formula & theory & remark & adsorption energy from the free atom (negative if bound) [eV] \\
\hline
Ag/TiC(100) (single adatom, bare surface) & RPBE & the same calculation in r2SCAN+rVV10 missed its lab check on metal adatoms & -1.048 \\
Re/AlN(10$\bar{1}$0) (single adatom, bare surface) & r²SCAN+rVV10 & this method missed its lab check on metal adatoms; functionals disagree on its spin & -2.735 \\
a single Ti adatom on Pt(111) under 3% of biaxial tension & r²SCAN+rVV10 & this method missed its lab check on metal adatoms; the slab's magnetism may be an artefact & -6.930 \\
isolated Pt adatom on clean m-ZrO$_{2}$($\bar{1}$11) & PBEsol & the same calculation in r2SCAN+rVV10 missed its lab check on metal adatoms; the adatom is metastable, as it's lower once it enters or rearranges the surface & -3.710 \\
a single Pd adatom on Ag(100) & RPBE & the same calculation in r2SCAN+rVV10 missed its lab check on metal adatoms & -2.407 \\
adsorbed W monomer on Cu(111) with a quarter monolayer of W alloyed into the top layer & r²SCAN+rVV10 & this method missed its lab check on metal adatoms; the adatom is metastable, as it's lower once it enters or rearranges the surface; the adatom is partly embedded, or the surface buckles under it; the added element's arrangement is assumed & -5.350 \\
Mo/W(2 ML)/Ru(0001) (single adatom, pseudomorphic film) & PBEsol & the same calculation in r2SCAN+rVV10 missed its lab check on metal adatoms; probably depends on the cell's size; the added element's arrangement is assumed & -5.927 \\
B/GaN(10$\bar{1}$0) (single adatom, bare surface) & rev-vdW-DF2 & not checked against measurements; the adatom is metastable, as it's lower once it enters or rearranges the surface & -4.862 \\
single Os adatom on diamond(111) passivated by one H per top-layer C atom & HSE06+D3(BJ)//r²SCAN+rVV10 & the same calculation in r2SCAN+rVV10 missed its lab check on metal adatoms; the adatom is metastable, as it's lower once it enters or rearranges the surface; it has partly or wholly broken a bond of the surface & -1.382 \\
Ni/Al(111) (single adatom, 3% biaxial compression) & RPBE & the same calculation in r2SCAN+rVV10 missed its lab check on metal adatoms & -3.526 \\
tantalum adatom on rhodium (111) & RPBE & the same calculation in r2SCAN+rVV10 missed its lab check on metal adatoms & -7.262 \\
individual lead atom on a bare (0001)-oriented alpha-Al$_{2}$O$_{3}$ substrate & r²SCAN+rVV10 & this method missed its lab check on metal adatoms & -1.699 \\
Pt single adatom on one-layer WSe$_{2}$, 3% biaxial stretch & PBEsol & the same calculation in r2SCAN+rVV10 missed its lab check on metal adatoms & -3.444 \\
Ge/InAs(110) (single adatom, bare surface) & rev-vdW-DF2 & not checked against measurements & -2.626 \\
W/Ir(111) (single adatom, 1.5% biaxial compression) & r²SCAN+rVV10 & this method missed its lab check on metal adatoms & -6.413 \\
single Ni adatom on monolayer h-BN & HSE06+D3(BJ)//r²SCAN+rVV10 & the same calculation in r2SCAN+rVV10 missed its lab check on metal adatoms & -0.213 \\
Pd/ZrN(100) (single adatom, bare surface) & RPBE & the same calculation in r2SCAN+rVV10 missed its lab check on metal adatoms; the program warned about an electronic state & -2.385 \\
atomic Ir on a single ZrS$_{2}$ sheet (1T polytype, isolated adatom) & HSE06+D3(BJ)//r²SCAN+rVV10 & the same calculation in r2SCAN+rVV10 missed its lab check on metal adatoms & -5.122 \\
single Zn adatom on α-quartz SiO2(0001) with 9.7 geminal silanols per nm² & rev-vdW-DF2 & the same calculation in r2SCAN+rVV10 missed its lab check on metal adatoms; the adatom is only metastable, as it can react with the surface & -0.110 \\